compound	symmetry	system	method	remark	result	measured
Ir4Ni	R-3m	Ag substituting for Ni, 1 in 7	PET-OMat-S (machine-learned potential)	-	substitution energy 1.0 eV	-
Ni5 Pt1 Se8	No. 119	neutral nickel vacancy defect (6-fold site), 28-atom cell	r2SCAN	-	density of states within about 0.4 eV of the Fermi level 0.589 states/eV per atom	-
B2 C1 La1 Pt2	No. 139	carbon-site nitrogen, 1 in 5	r2SCAN	-	lattice constant a 3.871 Å; lattice constant c 10.78 Å; mean distance from the doped site to its 2 nearest neighbours 1.431 Å; change in volume per atom -0.387 %	-
Cu1 La3 Se7 Sn1	No. 173	selenium-site bismuth (site 1 of 3), 1 in 14	LDA	-	net spin moment of the cell 1 μB; largest spin moment on one atom 0.537 μB	-
Pd3AuBi2Sb6	R-3	(0001) surface, 11.1 Å film	r2SCAN+SOC	-	density of states within about 0.2 eV of the Fermi level 0.439 states/eV per atom	-
F4 O1 V2	No. 2	neutral fluorine vacancy defect (3-fold site), 28-atom cell, from the pure elements	r2SCAN+D3(BJ)	-	formation energy 6.2 eV	-
Ca3 In3 Pt2	No. 189	(10-10) surface, 12.7 Å film	HSE06	-	work function 2.9 eV	-
Zr6N2O	Pnnm	neutral N vacancy, 36-atom cell	HSE06	-	density of states within about 0.4 eV of the Fermi level 0.484 states/eV per atom	-
KGaH2	Cmcm	(001) surface, 18.0 Å film	HISS	-	electron affinity 2.7 eV	-
La2 Mg1 O6 Rh1	No. 14	-	PBEsol	-	density of states within about 0.4 eV of the Fermi level 0.507 states/eV per atom; spin polarisation near the Fermi level -34.69 %; largest spin moment on one atom 0.497 μB	-
As1 Ba1 Cd1 F1	No. 129	(100) surface, 10.9 Å film	LDA	-	calculated band gap 0.8 eV	-
ZnS	Cm	Si substituting for Zn (site 2 of 5), 1 in 15	r2SCAN+rVV10	-	substitution energy 3.3 eV	-
Ag1 Pd1 Sc1	No. 107	(110) surface, 9.7 Å film	mBEEF	doubtful	density of states within about 0.2 eV of the Fermi level 0.531 states/eV per atom	-
Zr2Cu2GeSiP2	P-4m2	-	r2SCAN	-	lattice constant a 3.606 Å; lattice constant c 9.504 Å	-
Pt6Ni5Al	C2/m	(100) surface, 19.4 Å film	BEEF-vdW	-	net magnetic moment 0.4 μB per atom	-
Ge2 Mg1 O6 Sn1	No. 146	-	rVV10	doubtful: this method may have relaxed the cell to another structure than the given one	calculated band gap 2.0 eV	-
ordered Sn0.125Ge0.875	No. 146	neutral germanium vacancy defect (site 2 of 3), 32-atom cell	LDA	-	density of states within about 0.4 eV of the Fermi level 0.283 states/eV per atom	-
Cd1 S2 Te2 Zn3	No. 156	tellurium-site antimony (site 1 of 2), 1 in 8	PBEsol	-	substitution energy 1.3 eV	-
N1 Sc3 Si1	-	(100)-oriented film, about 9 Å thick (on the ordered crystal's own axes), with In for the outermost Sc	WC	-	calculated band gap 0.0 eV	-
Au2 Cs3 I1	No. 123	gold-site zinc, 25% Zn	AM05	-	calculated gap between filled and empty levels 0.000 eV	-
Bi1 P2 Sr4	No. 122	-	SCAN	doubtful: it includes the strain energy of another functional's geometry	formation energy -1.1 eV per atom	-
Ti3Ir2In3	P-62m	Sc substituting for Ti, 1 in 9	PBEsol	-	substitution energy -0.3 eV	-
Ga4AlSb5	I-4	neutral Sb vacancy (next to 4 Ga), 30-atom cell	r2SCAN	-	calculated widest gap near the Fermi level 0.408 eV; calculated gap between filled and empty levels 0.000 eV	Al0.2Ga0.8Sb (alloy, F-43m): band gap = 0.94 eV (300 K, cast ingot, p-type 8.6e17 to 2.8e18 cm-3, optical)
Sc2 Se1 Si1	No. 166	-	HSE06	doubtful: it includes the strain energy of another functional's geometry	formation energy -1.3 eV per atom	-
O4 Sn1 Zn2	No. 65	(110) surface, 14.4 Å film	HSE06	-	calculated smallest direct gap 2.999 eV	-
ordered Mg0.5Cd0.5S	No. 115	magnesium-site copper, 1 in 8	DSH	doubtful	calculated widest gap near the Fermi level 3.801 eV	-
Ni3 Ru1 Si4 Ti4	No. 6	neutral ruthenium antisite on the titanium site (site 1 of 4), 24-atom cell	PBEsol	-	density of states within about 0.4 eV of the Fermi level 0.670 states/eV per atom	-
As1 Ge1 P1 Zn1	No. 9	-	HSE06	-	calculated band gap 1.7 eV	-
In2Al2PSb3	P1	Si substituting for Sb (site 1 of 3), 1 in 12	r2SCAN	-	calculated widest gap near the Fermi level 0.631 eV; calculated gap between filled and empty levels 0.000 eV	-
Au3 Ca2 In2 Pd1	No. 156	calcium-site strontium (14-fold site), 1 in 8	r2SCAN	-	substitution energy 0.3 eV	-
Bi2 F2 O1 Sr2 Ti2	No. 69	bismuth-site antimony, 1 in 8	r2SCAN	-	lattice constant a 5.808 Å; lattice constant b 5.809 Å; lattice constant c 21.57 Å; mean distance from the doped site to its 4 nearest neighbours 2.882 Å; change in volume per atom -0.476 %	-
Pt4 S2 Se3 Te3	No. 1	neutral tellurium antisite on the platinum site (next to 2 S and 4 Te), 24-atom cell, from the pure elements	HSE06+D3(BJ)	doubtful: it includes the strain energy of another functional's geometry	formation energy 1.8 eV	-